PW91 gives Ta4CN2 in I4/mmm an average DOS within approximately ±0.2 eV of the Fermi level of 0.422 states/eV per atom.

LAK predicts that LiBOTe in Pmm2 has an average DOS within approximately ±0.2 eV of the Fermi level of 0.156 states/eV per atom and a Fermi-surface average of vF of 9.997 10⁵ m/s.

PBE predicts that NbWO5 in I4mm has an average DOS within approximately ±0.2 eV of the Fermi level of 0.268 states/eV per atom.

LDA gives MgZnCu in Imma (+3.6% uniaxial strain along [100]) an average DOS within approximately ±0.2 eV of the Fermi level of 0.242 states/eV per atom.